Calculated properties

We ran LAK on r²SCAN geometries on a Ga atom (bonded to 4 O at 1.83 to 1.86 Å) in non-crystalline In–Ga–Zn oxide with [In]:[Ga]:[Zn] = 1:3:2 (quenched structure 8, no defects) (remark: such values missed their lab check; a learned potential made the glass) and found that its ⁷¹Ga NMR quadrupolar coupling parameter C_Q is 10.6 MHz.

We ran DFT-r2SCAN on an O atom (bonded to 1 In, 1 Ga and 2 Zn; 3.34 Å from the defect) at an O vacancy (charge +2; the missing O was bonded to 1 Ga and 3 Zn; nearest metals Zn at 2.2 Å, Ga at 2.2 Å, Zn at 2.2 Å, Zn at 2.6 Å and Ga at 3.2 Å) in amorphous In-Ga-Zn oxide (In:Ga:Zn = 2:1:3) (remark: not checked against measurements; a learned potential made the glass; includes a lasting rearrangement of the glass; without the cell's charged background, about 0.2 eV higher per unit of positive charge; with the core hole its sign may differ) and found that its initial-state O 1s binding energy relative to the average for oxygen in the defect-free film is 0.59 eV and its ΔEB(O 1s, initial state) with respect to the same site in the defect-free cell is 0.01 eV.

We ran r²SCAN with semicore states on an O atom (bonded to 2 In, 1 Ga and 1 Zn at 2.02 to 2.21 Å) in non-crystalline In–Ga–Zn oxide with [In]:[Ga]:[Zn] = 2:3:1 (quenched structure 3, no defects) (remark: such values missed their lab check; a learned potential made the glass) and found that its NQCC C_Q for ¹⁷O is -2.10 MHz.

We ran DFT-r2SCAN on an O vacancy holding one H (charge 0; as H on metal; the missing O was bonded to 1 Ga and 3 Zn; nearest metals Zn at 1.7 Å, Zn at 1.9 Å, Ga at 2.1 Å, Zn at 2.2 Å and In at 3.4 Å) in amorphous InGaZnO4 (remark: not checked against measurements; a learned potential made the glass; it may ionize in a larger cell; this form is never the stable one in HSE06) and found that its rms EPR linewidth ΔB_rms (whole pattern, In, Ga and H hyperfine structure) is 23.2 mT, its standard deviation of the full EPR spectrum due to In, Ga and H hyperfine splittings excluding the largest-contributing nucleus is 11.4 mT and its participation ratio (PR) of the spin density as a fraction of a roughly 170-atom cell is 0.064.

We ran RPBE on P at the Σ5 (210)[001] symmetric tilt grain boundary in bcc W (1.11 solute atoms per nm²) (remark: the same calculation in r2SCAN missed its lab check) and found that its strongest-binding-site segregation energy, relative to the most stable site in bulk W (negative if bound) is -3.17 eV.

We ran ωB97M-V with measured sublimation enthalpies on the reaction RhCp(CO)2(g) + 29/6 O3(g) → Rh(s) + 7 CO2(g) + 5/2 H2O(g) (remark: this method missed its lab check) and found that its enthalpy change of the reaction at 298 K is -42.07 eV.

When the gas-phase dissociative ionization e⁻ + Pt(CO)3(py) → Pt(CO)3 + pyridine⁺ + 2 e⁻ (py: pyridine) is calculated with B2GP-PLYP-D3(BJ)//ωB97X-D3(BJ) (remark: not checked against measurements), the thermodynamic energy threshold E_thr at 0 K is 9.58 eV.

We ran DFT-HSE06 on Tc on Zr's site in monoclinic ZrO2 (P21/c) (charge -1, spin 1, about C1 symmetry, nucleus: Zr with 7 O at 2.06 to 2.28 Å, 3.34 Å from the atom with the most spin) (remark: hardly checked against measurements for such a metal; the isotropic part lacks core polarization) and found that its ⁹¹Zr anisotropic hyperfine coupling constant b (A∥ = a + 2b) is -0.46 MHz.

When a missing oxygen atom paired with a sulfur atom occupying an oxygen lattice site in β-gallium(III) oxide (on O bonded to 3 Ga at 1.91 Å on average and O bonded to 3 Ga at 1.87 Å on average, magnetization 1 μB per cell at charge +1 and 0 μB per cell at charge 0, not the lowest-energy form at charge +1) is calculated with DD-r²SCAN (remark: one charge is never the lowest (negative U); the host also self-traps holes; such values missed their lab check), the free-to-bound emission linewidth at 0 K (hole capture in charge state 0) is 0.49 eV.

We ran TASK on r²SCAN geometries on C2/m β-Ga2O3 with 2.5% Ta substitution on the Ga sublattice (9.5×10²⁰ dopants/cm³) (neutral dopant in a periodic supercell, site coordinated by 6 O, undoped r2SCAN lattice parameters, Cs site symmetry, without SOC) (remark: not checked against measurements) and found that its band velocity at EF normalised to the undoped value after correction for band folding by the dopant array is 0.95, its spectral weight retained by the unfolded band at EF is 89 %, its Ta contribution to the band at the Fermi level is 5.7 % and its fraction of the band on the replaced host atom prior to doping, at the Fermi surface is 1.3 %.

When the band of the umbrella of CH3 bonded to O (mixed with the antisymmetric deformation of CH3 bonded to O; 3 modes per cell) at the reacting site after the step O-H* + Si(nPr)(OMe)3 → O-Si(nPr)(OMe)2* + MeOH on low-cristobalite SiO2(101) (single-silanol coverage: 4.9 nm⁻²) (1.6 nm² per periodic cell) is calculated with DFT-PBEsol (remark: not checked against measurements; the product may have lower forms), the integrated IR absorption intensity per cell, polarised along the surface normal is 2.2 km/mol.

We ran DFT-HSE06 on a tantalum atom occupying a hafnium lattice site paired with a scandium atom occupying a hafnium lattice site in hafnia (Pca21) (ground-state configuration in each charge state) (remark: not checked against measurements) and found that its (+/0) level relative to the valence band maximum is 0.58 eV, its pressure dependence of the (+1/0) level above EV, d(ET − EV)/dP is -3 meV/GPa and its ∂(E_CBM − ε(+1/0))/∂P is 12 meV/GPa.

We ran DD-PBE0 on r²SCAN geometries on an extra Ni atom in ordinary-density amorphous SiO2 built by bond switching (Fermi level at the middle of the band gap) (remark: not checked against measurements; the glass is a bond-switching model) and found that its stable charge state q is 1 e.

When interstitial H near the interface of amorphous Al2O3 on amorphous Si3N4 (1.1 Å into the amorphous Si3N4 from interface 2, bonded to 1 O at charge +1, bonded to 1 Al + 1 Si at charge -1) is calculated with DFT-HSE06 (remark: one site in one model; its depth differs with its charge), the integrated spin density in charge state +1 is 0.00 μ_B, the shortest bond distance from the H atom, to a neighbouring O, charge state +1 is 0.974 angstrom and the q_IAO(H), charge state +1 is 0.39 e.

We ran DFT-r2SCAN on a Zn atom (bonded to 4 O; 3.89 Å from the defect) at an O vacancy holding one H (charge -1; as H on metal; the missing O was bonded to 2 Ga and 1 Zn; nearest metals Ga at 1.6 Å, Zn at 1.8 Å, Ga at 3.1 Å, Zn at 3.4 Å and Ga at 3.5 Å) in amorphous Ga-Zn oxide (Ga:Zn = 2:1) (remark: such values missed their lab check; a learned potential made the glass; metals trap two of the electrons) and found that its ⁶⁷Zn NQCC (C_Q) is 16.6 MHz and its quadrupolar asymmetry parameter ηQ is 0.35.

We ran DD-r²SCAN on N on O's site in MgO (Fm-3m) (net spin 1 μB at charge +2 and 2 μB at charge +1) (remark: one charge is never the lowest (negative U)) and found that its (2+/+) level relative to the valence band maximum is 1.02 eV and its (2+/+) level's depth below the conduction band minimum is 7.60 eV.

We ran B3LYP-D4/C-PCM with no outer waters on aqueous [Sr(C4H4O6)(H2O)6] (dodecahedral, singlet, ligand bound by 2 carboxyl O, protonated at alcohol O ×2; ligand, in any protonation state: L-tartrate) and found that its d(O–H) of the most positively charged hydrogen is 0.970 angstrom, its E_ZPE is 611.1 kJ mol⁻¹ and its number of atoms coordinated to Sr is 8.

We ran r²SCAN+rVV10 on Al0.67Sc0.33N in the NaCl (B1) structure containing 4.17% calcium and 4.17% titanium on the metal sites (fully relaxed, single Al28Sc16Ti2Ca2N48 SQS) and found that its effective coordination number (ECN) of Al is 5.7, its average bond length of Al is 2.076 angstrom, its effective coordination number (ECN) of Sc is 5.9, its average bond length of Sc is 2.173 angstrom, its effective coordination number (ECN) of Ca is 5.9 and its average bond length of Ca is 2.268 angstrom.

We ran transition-state theory on r²SCAN+rVV10 on the reaction Si-C + HBr → Si-Br + H-C of one molecule with one Si-C bond in amorphous SiOCN with 11% H (modelled as Si40O40N18C10H14) (at one 1.84 Å bond picked as typical, with the attacked Si bonded to 1 O and 3 C, and the leaving C to 2 H and 2 Si at angles of 105°, 109° and 114° to the bond) (remark: not checked against measurements; the glass is a bond-switching model; the highest of 2 saddles; a higher saddle may lie on the way; no tunnelling or back reaction) and found that its log10 prefactor (s⁻¹, incl. ZPE term, 900 °C) is 11.5.

When the reaction Si-Si + NH3 → Si-NH2 + H-Si of one molecule with one Si-Si bond in non-crystalline SiOₓ of composition x = 1.75 (Si40O70 cell) (at one representative 2.35 Å bond, attacked Si coordinated to 3 O and 1 Si, leaving Si coordinated to 3 O and 1 Si at 102°, 103° and 132° to that bond) is calculated with r²SCAN on r²SCAN+rVV10 geometries (remark: barely checked against measurements; the glass is a bond-switching model; other bonds change too; probably about 0.2 eV too low, to judge by coupled cluster on molecules), the saddle-point energy (isolated molecule + pristine glass taken as zero) is 2.60 eV and the reaction barrier measured from the molecule's most stable state beside the bond is 2.93 eV.

We ran DFT-PBEsol on polar orthorhombic (Pca21) ZrO2 with Ce on 6.25% of the cation sites ((111) film at +1% biaxial strain, one quasi-random Zr30Ce2O64 cell, uniform polarization reversal through the tetragonal structure) (remark: the same calculation in r2SCAN+rVV10 missed its lab check; real films switch at far lower fields) and found that its intrinsic coercive field for forward switching, from the steepest slope of the energy path is 7.9 MV/cm and its ideal coercive field from the steepest point of the switching energy profile, backward is 7.7 MV/cm.

We ran DFT-PBEsol on Ta-substituted SrZrO3 perovskite (2 Ta replacing Zr, 1 Sr vacancy, 8-f.u. cell) (lowest-energy configuration found, zero stress, space group P1) (remark: not checked against measurements) and found that its calculated band gap is 3.37 eV.

When gaseous RhCp(CO)2 (name: dicarbonyl(cyclopentadienyl)rhodium) is calculated with binary-encounter-Bethe (BEB) theory on G0W0 levels//ωB97X-D3(BJ) (remark: not checked against measurements), the total electron-impact ionization cross section at the peak is 24.1 Å² and the peak position of the electron-impact ionization cross section is 79 eV.

We ran rev-vdW-DF2 on Co in place of one Cu atom in the top plane of the Cu(100) surface and found that its signed vertical distance of Co above the clean slab's top atoms is -0.03 angstrom, its Co displacement from the ideal lattice site is 0.03 angstrom, its shortest Co–Cu distance is 2.49 angstrom, its Bader charge on Co is 0.08 e, its net change in the slab magnetic moment is 1.6 μ_B and its largest atomic displacement in the host lattice is 0.03 angstrom.